{"compound": "SbB₃P₃As", "space_group": "Cm", "method": "vdW-DF-C09", "average DOS within approximately ±0.2 eV of the Fermi level [states/eV per atom]": 0.176}
{"compound": "NiAs-type ZrTe", "method": "r²SCAN", "average DOS within approximately ±0.2 eV of the Fermi level [states/eV per atom]": 0.360, "Voigt–Reuss–Hill shear modulus [GPa]": 58.50, "Young's modulus E in the Hill approximation [GPa]": 146.6, "structural energy difference relative to the P6̄m2 form [meV atom⁻¹]": 82.98, "ν_H": 0.253, "longitudinal sound velocity v_l (polycrystalline) [km s⁻¹]": 4.845}
{"compound": "Ti₄ReCo", "space_group": "Cmmm", "method": "SCAN+rVV10", "average DOS within approximately ±0.2 eV of the Fermi level [states/eV per atom]": 1.223}
{"compound": "Hf₂Zn₃Al₃", "space_group": "Pmmm", "method": "r²SCAN", "average DOS within approximately ±0.2 eV of the Fermi level [states/eV per atom]": 0.256}
{"compound": "GeSe", "space_group": "Pm3̄m", "method": "HSE", "average DOS within approximately ±0.2 eV of the Fermi level [states/eV per atom]": 0.477, "mean Fermi speed [10⁵ m/s]": 8.226}
{"compound": "Hf₃SiO", "space_group": "Cmcm", "system": "under +4.5% shear between [100] and [010]", "method": "GGA-PBEsol", "average DOS within approximately ±0.2 eV of the Fermi level [states/eV per atom]": 0.312, "ΔE vs. the undeformed cell [meV atom⁻¹]": 12.84, "stress in shear [GPa]": 5.914}
{"compound": "ZnNi₃S₄", "space_group": "P4̄3m", "method": "PBEsol+SOC", "average DOS within approximately ±0.2 eV of the Fermi level [states/eV per atom]": 0.859}
{"compound": "Sr₂Zn₃Al₅", "space_group": "P4̄m2", "system": "-1.5% (110) biaxial strain", "method": "LAK", "remark": "doubtful", "average DOS within approximately ±0.2 eV of the Fermi level [states/eV per atom]": 0.312}
{"compound": "Ni₂AgSn", "space_group": "Ama2", "system": "under 2 GPa pressure", "method": "r²SCAN", "average DOS within approximately ±0.2 eV of the Fermi level [states/eV per atom]": 0.599}
{"compound": "Rh3AgCu2Al2", "space_group": "Pmmm", "method": "HSE", "average DOS within approximately ±0.2 eV of the Fermi level [states/eV per atom]": 0.221, "Voigt–Reuss–Hill shear modulus [GPa]": 79.57, "Young's modulus E in the Hill approximation [GPa]": 207.7, "ν_H": 0.305, "longitudinal sound velocity v_l (polycrystalline) [km s⁻¹]": 5.542, "aggregate shear-wave velocity V_S [km s⁻¹]": 2.934}
{"compound": "FePtPdNi5", "space_group": "P4/mmm", "method": "GGA-PBEsol", "average DOS within approximately ±0.2 eV of the Fermi level [states/eV per atom]": 1.176, "spin polarization near the Fermi level [%]": -56.53, "maximum local spin moment [μB]": 2.838, "orbital magnetic moment of the most magnetic element [μB]": 0.040}
{"compound": "Co2Pt", "space_group": "Cm", "method": "r²SCAN", "average DOS within approximately ±0.2 eV of the Fermi level [states/eV per atom]": 0.773, "spin polarization near the Fermi level [%]": -64.51, "maximum local spin moment [μB]": 2.010}
{"compound": "MnNbO₃", "space_group": "R3̄", "method": "EV93", "average DOS within approximately ±0.2 eV of the Fermi level [states/eV per atom]": 0.282, "spin polarization near the Fermi level [%]": -99.52, "maximum local spin moment [μB]": 4.294}
{"compound": "Nb₂Ru₃Mo₄", "space_group": "P3̄m1", "method": "GGA-PBEsol", "average DOS within approximately ±0.2 eV of the Fermi level [states/eV per atom]": 1.068}
{"compound": "WAs", "space_group": "I4₁md", "system": "cell parameters taken from TaAs", "method": "TPSS", "average DOS within approximately ±0.2 eV of the Fermi level [states/eV per atom]": 0.702, "mean Fermi speed [10⁵ m/s]": 3.728}
{"compound": "Ta₂Si₃C₂Ge₃", "space_group": "R3m", "method": "GGA-PBEsol", "average DOS within approximately ±0.2 eV of the Fermi level [states/eV per atom]": 0.588}